{"compound": "Ca₆ZrO₈", "space_group": "Fm3̄m", "system": "(111) facet", "method": "r2SCAN", "surface energy [J/m2]": 1.58}
{"compound": "PbGeS₂", "space_group": "R3m", "method": "HSE06", "computed band gap [eV]": 0.66}
{"compound": "Mg₂Cu₃Ge", "space_group": "P6₃/mmc", "method": "r²SCAN, from the Fermi surface", "mean plasma frequency [eV]": 5.22}
{"compound": "Ba3HfTa4O15", "space_group": "Pc", "method": "r2SCAN", "density [g/cm³]": 7.98, "energy above competing phases [meV/atom]": 5, "cohesive energy [eV/atom]": 7.14}
{"compound": "NaYS₂ (sodium yttrium sulfide)", "space_group": "R3̄m", "system": "start: r²SCAN", "method": "G0W0@r²SCAN", "least direct gap by G0W0 from r2SCAN [eV]": 4.88, "excess of the least direct gap over the band gap by G0W0 from r2SCAN [eV]": 0.90}
{"compound": "Li3LuO3", "space_group": "R-3", "system": "(0001) surface", "method": "r2SCAN", "surface energy [J/m2]": 0.72}
{"compound": "Mg2GaSbN4", "space_group": "Pmn21", "system": "(010) surface", "method": "r2SCAN", "ionization energy [eV]": 4.93}
{"compound": "MgAl2S4", "space_group": "P-3m1", "system": "temperature: 300", "method": "HSE06+D3", "lattice thermal conductivity in its best direction at 300 K by the Boltzmann equation in HSE06 [W/(m K)]": 27.39, "mean lattice thermal conductivity with one isotope of each element at 300 K by the Boltzmann equation in HSE06 [W/(m K)]": 19.78, "share of the heat-carrying phonons' scattering that is by four-phonon collisions at 300 K by the Boltzmann equation in HSE06 [%]": 6.1, "free path beyond which half of the heat is carried at 300 K by the Boltzmann equation in HSE06 [nm]": 57.7, "lattice thermal conductivity along a at 300 K by the Boltzmann equation in HSE06 [W/(m K)]": 27.39, "lattice thermal conductivity along b at 300 K by the Boltzmann equation in HSE06 [W/(m K)]": 27.39}
{"compound": "Zr₃SnO₈", "space_group": "I4̄2m", "method": "HSE06", "computed least direct gap [eV]": 5.70, "density [g/cm³]": 6.38, "energy above competing phases [meV/atom]": 60}
{"compound": "BaCeN₂", "space_group": "P6₃/mmc", "method": "r²SCAN+rVV10", "net moment [μB/atom]": 0.00}
{"compound": "TaRhGe", "space_group": "Pnma", "method": "r2SCAN", "energy of formation [eV/atom]": -0.59}
{"compound": "BaGa₂GeS₆ (BGGS)", "space_group": "P1", "system": "bands: hse06, direction: fastest, kelvin: 300, field: 100, length: 50, deformation: 0.5", "method": "ensemble Monte Carlo (on r²SCAN's valleys corrected by HSE06, with an input set by hand)", "remark": "with an input chosen by hand, still rising where the simulation ends", "maximum drift velocity of electrons [10⁷ cm/s]": 0.71}
{"compound": "Cu₂CdGeS₄ (copper cadmium germanium sulfide)", "space_group": "Pmn2₁", "system": "temperature: 300", "method": "Boltzmann equation in PET-MAD, on a structure that the potential relaxed and DFT didn't", "share of the lattice thermal conductivity that is tunnelling between modes at 300 K by the Boltzmann equation in a learned potential [%]": 3.00, "share of the heat-carrying phonons' scattering that is by four-phonon collisions at 300 K by the Boltzmann equation in a learned potential [%]": 17.0, "free path beyond which half of the heat is carried at 300 K by the Boltzmann equation in a learned potential [nm]": 89.5, "lattice thermal conductivity along a at 300 K by the Boltzmann equation in a learned potential [W/(m K)]": 3.93, "lattice thermal conductivity along b at 300 K by the Boltzmann equation in a learned potential [W/(m K)]": 3.14, "lattice thermal conductivity along c at 300 K by the Boltzmann equation in a learned potential [W/(m K)]": 3.89}
{"compound": "orthorhombic zinc germanium nitride", "method": "strained cells' levels (r²SCAN, without spin-orbit coupling)", "holes' deformation potential [eV]": 1.8}
{"compound": "Cd₃SiO₅ (tricadmium silicate)", "space_group": "P4/nmm", "method": "r2SCAN", "computed band gap [eV]": 1.56}
{"compound": "Mg3Si4O10(O2)", "space_group": "Cc", "system": "(100) surface", "method": "r²SCAN+rVV10", "remark": "may be polar", "surface energy [J/m2]": 1.68}